compound & symmetry & functional & modulus of elasticity in shear [GPa] & elastic modulus [GPa] \\
\hline
W7Cr & R-3m & r2SCAN & 154 & 396 \\